First-principles data

monoclinic HfO$_{2}$($\bar{1}$11) hydroxylated to 2.3 bridged and 2.3 terminal OH groups/nm², Cl atom (bonded to Ta, and to Hf of the surface; Cl-Ta 2.48 Å, Cl-surface Hf 2.62 Å) of intact adsorbed TaCl5, surface coverage 0.76 nm⁻² by PBEsol ΔSCF on r2SCAN+rVV10 geometries (remark: its lab check passed, but had no case like this; a bond of the surface opens) → core-level Cl 2p3/2 binding energy (from the vacuum level of the adsorbate-free surface, calibrated to one measured line) 204.21 eV
bare Mo(110) versus α-cristobalite SiO2(101) with 4.9 single silanols per nm², initial uptake of MoO2Cl2 after the inhibitor (dimethylamino)trimethylsilane (100 Pa; a layer with a one-molecule gap in each cell wherever it stays), gas-phase precursor at a pressure of 10 Pa by transition-state theory on optB88-vdW//r2SCAN+rVV10 (no better than guessing on published processes) (remark: r2SCAN+rVV10 missed its lab check on sticking probabilities; first steps on ideal surfaces, not a film's selectivity; this approach missed its lab check on selectivity; uptake on Mo(110) may be too high; uptake on hydroxylated cristobalite may be too high) → log10 of the uptake rate on Mo(110) over that on hydroxylated cristobalite (250 °C) 5.0, log10 of the uptake rate on Mo(110) over that on hydroxylated cristobalite (400 °C) 5.0, log10 of the uptake rate on Mo(110) over that on hydroxylated cristobalite (550 °C) 5.0
gaseous ZrClI⁺, doublet, cation of: chloroiodozirconium by ωB97X-D3(BJ) → zero-point energy 0.052 eV
Ga-Zn-O in the amorphous phase (Ga:Zn at. ratio 1:5), O atom (bonded to 1 Ga and 3 Zn; to 1 Ga and 2 Zn without the defect; 3.06 Å from the defect) at interstitial H (charge -1; as a hydroxyl; nearest metals Zn at 2.5 Å, Zn at 2.6 Å, Zn at 2.7 Å, Zn at 3.0 Å and Zn at 3.0 Å) by HSE06 on r2SCAN geometries (remark: such values missed their lab check; a learned potential made the glass; it may ionize in a larger cell; metals trap two of the electrons, and in HSE06 such forms are almost never as stable as charge +1) → quadrupole coupling C_Q of ¹⁷O -2.83 MHz
CH$_{2}$C* → CHC* + H* on the Si-terminated TaSi$_{2}$(10$\bar{1}$2) surface by harmonic transition-state theory on RPBE//rev-vdW-DF2 (remark: the surface itself rearranges) → log10 of the forward rate constant in s⁻¹ (200 °C) 2.3, log10 of the forward rate constant in s⁻¹ (300 °C) 4.3, log10 of the forward rate constant in s⁻¹ (400 °C) 5.7, log10 of the backward rate constant in s⁻¹ (300 °C, per site at unit coverages) 4.0
vertical heterojunction of single-layer MoSe$_{2}$ over single-layer WSe$_{2}$ in parallel AbA CaC stacking, sites lettered from the bottom, anions in capitals, strained to a common lattice, in an applied vertical field D/ε0, positive upward, atoms held fixed, steps are vacuum above minus below, without the applied field's own drop by rev-vdW-DF2 (remark: not checked against measurements) → electrostatic potential step at 2 V/nm 2284.4 mV
an O vacancy in amorphous In-Ga-Zn oxide (In:Ga:Zn = 5:1:6), mean over samples by r2SCAN (remark: a learned potential made the glass; not checked against measurements; the RPA puts such levels lower in energy; some of its traps are shallow in r2SCAN, and may ionise in a larger cell) → transition level below conduction band (+2/0, between each charge's most stable site) -0.55 eV
In-Ga-Zn oxide (amorphous, 4:2:3 metal atomic ratio), In atom (neighbours O at 2.08, 2.15, 2.16, 2.22 and 2.25 Å; nearest metal In at 3.00 Å; 2.14 Å from the defect) at an O vacancy (charge +1; the missing O was bonded to 3 In; nearest metals In at 2.1 Å, In at 2.1 Å, In at 2.5 Å, Zn at 2.9 Å and In at 3.3 Å) by HSE06 on r2SCAN geometries (remark: not checked against measurements; a learned potential made the glass; it may ionize in a larger cell; this method's Ga and In couplings were 30 to 70% too small in two measured radicals; the isotropic part lacks core polarization; this form is never the stable one in HSE06) → isotropic ¹¹⁵In hyperfine coupling 1071 MHz, principal ¹¹⁵In hyperfine value (smallest in size) 1028 MHz, principal ¹¹⁵In hyperfine value (middle in size) 1032 MHz, principal ¹¹⁵In hyperfine value (largest in size) 1154 MHz
isolated Li atom on defective free-standing ML 1T-HfS$_{2}$ (one V_S, upper S sublayer) by RPBE on r2SCAN+rVV10 geometries (remark: not checked against measurements; a trap on the path costs more to leave) → barrier to pass through the sheet from where it lands (from above) 1.99 eV, barrier to pass through the sheet from where it lands (from below) 2.19 eV
bare Mo(110), C atom (bonded to 2 N, and to 3 Mo of the surface) of intact adsorbed 1,3-dimethylimidazol-2-ylidene, coverage 0.89 per nm² by r2SCAN ΔSCF on r2SCAN+rVV10 geometries (remark: not checked against measurements) → core-level C 1s binding-energy shift (relative to C bonded to 2 N in gaseous IMe, after adding the adsorbate-free surface's work function) -0.64 eV, initial-state part of the C 1s shift (relative to C bonded to 2 N in gaseous IMe, after adding the adsorbate-free surface's work function) 2.66 eV, final-state (screening) part of the C 1s shift (relative to C bonded to 2 N in gaseous IMe, after adding the adsorbate-free surface's work function) -3.30 eV
wet-etch step in which aqueous OH⁻ breaks the Si-N bond of the SiCN cluster model Si(NH$_{2}$)$_{3}$-N(CH$_{3}$)SiH$_{3}$, microsolvated by 3 extra waters, 1 mol/L etchant, associative route, not the most favorable path found by ωB97M-V/C-PCM//B3LYP-D4 (remark: this method missed its lab check; ωB97M-V's Si-N barriers are far below those from measured etch rates) → Gibbs energy barrier at 25 °C (largest rise from the reactants or any minimum reached first) 74.6 kJ/mol
a-SiO$_{2}$ slab with 4.1 surface OH per nm², reaction O-H* + Mo(NMe2)4 → O-Mo(NMe2)3* + HNMe2 (Mo(NMe2)4 = tetrakis(dimethylamido)molybdenum) at a full inhibitor layer of (dimethylamino)trimethylsilane (bound by SiMe3(NMe2) + H* → SiC3H9* + C2H7N; 2.8 per nm²), less one molecule per cell,, 1.45 nm² supercell, gas pressure 10 Pa by transition-state theory on optB88-vdW//r2SCAN+rVV10 (remark: not checked against measurements; from a constrained structure, not a true saddle; its electronic state is in doubt; one patch of a glass that a learned potential made; the slab has a lower form; with estimated vibrations) → Arrhenius activation energy of the reaction from the adsorbed state (250 °C) 0.97 eV, log10 of the rate constant of the reaction from the adsorbed state in s⁻¹ (250 °C) 0.5, log10 of the reverse rate constant in s⁻¹ (250 °C) 1.8, log10 of the reaction probability per collision (250 °C) -10.0
α-Al2O3 (R-3c), Hf on Al's site, in its lowest form at each charge by HSE06 (remark: not checked against measurements) → transition level above valence band (0/-1) 7.45 eV, pressure coefficient of the transition level's height above the valence band (0/-1) 36 meV/GPa, pressure coefficient of the transition level's depth below the conduction band (0/-1) 15 meV/GPa
bare amorphous InGaZnO4, C atom (bonded to 3 H and N; C-N 1.48 Å) of intact adsorbed (3-dimethylaminopropyl)dimethylindium, coverage 0.86 per nm² by HSE06 ΔSCF on r2SCAN+rVV10 geometries (remark: its lab check passed, but had no case like this; one small patch, and a learned potential made the glass; partly dissociated, with a bond stretched by over 18%; at best metastable, as a reacted form is lower) → core-level C 1s binding energy (from the vacuum level of the adsorbate-free surface, calibrated to one measured line) 292.50 eV
the gas-phase dissociation SiCl3(OSiH3)⁺ → SiCl3 + SiH3O⁺ (rearranged) by ωB97M-V//ωB97X-D3(BJ) (remark: not checked against measurements) → dissociation energy at 0 K 1.27 eV
COOH* → CO$_{2}$* + H* on the Si-terminated CoSi$_{2}$(111) surface by optB88-vdW//rev-vdW-DF2 (remark: not checked against measurements) → reaction energy (each species adsorbed separately) -0.33 eV
a-TiO$_{2}$ slab with 4.1 surface OH per nm², reaction C4H9S* + H* → BuSH at a full inhibitor layer of butanethiol (bound by BuSH + OH* → C4H9S* + H2O; 2.7 per nm²), cell footprint 1.46 nm² by r2SCAN+rVV10 (remark: this method missed its lab check on layers' densities and losses; a higher saddle may lie on the way; one patch of a glass that a learned potential made; the reference surface relaxed to a lower form) → activation barrier 0.85 eV
decomposition of chemisorbed or physisorbed CH$_{3}$CH$_{2}$CH$_{2}$CH$_{3}$ to surface-bound CH$_{3}$CH$_{2}$CH$_{2}$CH$_{2}$ and H on Al/Rh-terminated RhAl(110) by rev-vdW-DF2 (remark: this method missed its lab check) → activation barrier from the adsorbed reactant 0.86 eV, energy of the transition state relative to the gas-phase reactant 0.36 eV
the reaction CH3CCHCCH2* → CH2CCHCCH2* + H* on Al/Sc-terminated Al3Sc(111) by optB88-vdW//rev-vdW-DF2 (remark: not checked against measurements) → reaction energy (each species adsorbed separately) 0.24 eV
monoclinic TaNi$_{3}$ (P2$_{1}$/m), r2SCAN-optimized geometry with lattice parameters a < b < c by r2SCAN + SOC + Boltzmann transport with a constant relaxation time (remark: the same calculation in r2SCAN missed its lab check on Hall coefficients for a constant mean free path; the mean Hall coefficient's sign depends on the scattering that is assumed; so anisotropic that a polycrystal's value can lie far from the mean) → ordinary weak-field Hall coefficient at 295 K (negative if electron-like) (averaged over directions) 2.65 ×10⁻¹⁰ m³/C
one W atom on free-standing graphene with a divacancy whose 4 rim atoms each carry one H, at the transition state for passing through by r2SCAN+rVV10 → distance from the sheet's mid-plane 1.93 Å, Bader charge of W 0.69 e, Hirshfeld moment of W 1.85 μB, net spin moment 2 μB, shortest W-H distance 1.78 Å, shortest W-C distance 1.97 Å
beta-gallium oxide, O vacancy, 4-fold coordinated O site, charge state 0, defect density 1e20 cm^-3 by HSE06 (partly with r2SCAN force constants) + T-matrix and Boltzmann transport (remark: the same calculation in r2SCAN missed its lab check; the longest shear waves are probably too slow; a lower structure may have been missed; this charge state may not be the stable one) → mean phonon-defect scattering rate (1 THz) 0.74 ns⁻¹
β-Si$_{3}$N$_{4}$(0001) surface with 6.0 NH$_{2}$/nm² and 6.0 NH/nm², recoil ejection of Si(NH2) from the surface, COM kick to Si(NH$_{2}$) along the outward normal, E$_{recoil}$ = 22.62 eV, 3 Si-N bonds to slab, group's Si at depth 2.27 Å from topmost atom, A$_{cell}$ = 1.50 nm², T = 0 K, one run by r2SCAN molecular dynamics → greatest force pulling the Si(NH2) back 9.43 eV/Å, rise of the Si(NH2) at the greatest force 1.16 Å, angle of its flight from the normal (as the Si(NH2) comes clear) 33 degrees, kinetic energy of its lateral motion (as the Si(NH2) comes clear) 1.16 eV, kinetic energy of its rotation and vibration (as the Si(NH2) comes clear) 0.83 eV, kinetic energy of the slab (as the Si(NH2) comes clear) 3.57 eV
Al (Fm-3m), free-standing 0.75 nm diameter [111] nanowire, 19 atoms per repeat by RPBE on rescaled r2SCAN geometries (remark: this method missed its lab check on elements' work functions) → work function 4.09 eV
Ge on S's site in free-standing monolayer 1T-SnS2 by HSE06 (remark: such values missed their lab check) → transition level above valence band (-1/-2) 2.63 eV, transition level below conduction band (-1/-2) -0.10 eV, transition level relative to the vacuum level (-1/-2) -4.81 eV
cubic copper (Fm$\bar{3}$m), (11 $\bar{1}$ 1)-oriented surface, vicinal to (100), no surface reconstruction by r2SCAN+rVV10 on rescaled PBEsol geometries (remark: not checked against measurements) → work function 4.6 eV
gaseous CH2=CHCN, name: acrylonitrile by CCSD(T)//ωB97X-D3(BJ) → vertical ionization energy 11.16 eV, adiabatic ionization energy 10.88 eV
gaseous GeH3⁺, singlet, cation of: germyl radical by ωB97X-D3(BJ) → zero-point energy 0.584 eV
SrCu2Si2 (I4/mmm) by RPBE (remark: not checked against measurements) → electron-phonon coupling constant λ 0.289, transport electron-phonon coupling constant λ_tr (along a) 0.301, transport electron-phonon coupling constant λ_tr (along c) 0.287, logarithmic average phonon energy ω_log 19.6 meV
strontium-doped tetragonal HfO$_{2}$ (space group P42/nmc) with Sr on 9.38% of its cation sites and compensating vacancies on 4.69% of its O sites, zero stress, one Hf$_{29}$Sr$_{3}$O$_{61}$ special quasirandom structure (SQS) by r2SCAN+rVV10 (remark: the tetragonal cell is distorted, and is tetragonal only on average) → volume per cation site 33.67 Å³
3-atom W cluster on bare bixbyite In2O3(111), energetically lowest form found, including reactive binding to the surface by PBEsol (remark: the same calculation in r2SCAN+rVV10 missed its lab check; may include a change of the surface itself; it reacts with the surface, and a lower structure may well be missing) → binding energy per atom against isolated adatoms (positive if bound) -0.55 eV, energy per atom relative to the bulk metal 1.16 eV, binding energy per atom against free atoms (positive if bound) 7.98 eV
monoclinic P21/c ZrO$_{2}$ co-doped with La (3.12%) and Nb (3.12%) on the cation sublattice, zero stress, one Zr$_{30}$LaNbO$_{64}$ special quasirandom structure (SQS) by r2SCAN+rVV10 → mean Bader charge of La 2.14 e, mean Bader charge of Zr 2.68 e, mean Bader charge of Nb 2.87 e, mean Bader charge of O -1.33 e